Simulation summary

* Al diffusion along the Σ13 (31-40)[0001] symmetric tilt grain boundary in hcp Ru: PBEsol (remark: the same calculation in r2SCAN missed its lab check) activation energy for diffusion along [0001] (including any defect formation energy) 2.95 eV, activation energy for diffusion along [5-720] (including any defect formation energy) 3.01 eV, activation energy difference relative to bulk diffusion, along the easiest direction -2.08 eV, activation energy of the triple product sδD_gb minus that of bulk diffusion (easiest direction) -2.88 eV
* Si diffusion along the Σ3 (112)[1-10] symmetric tilt grain boundary in bcc Mo: RPBE (remark: the same calculation in r2SCAN missed its lab check) activation energy for diffusion along [1-10] (including any defect formation energy) 3.62 eV, activation energy for diffusion along [11-1] (including any defect formation energy) 3.54 eV, activation energy difference relative to bulk diffusion, along the easiest direction -0.24 eV, activation energy of the triple product sδD_gb minus that of bulk diffusion (easiest direction) -0.42 eV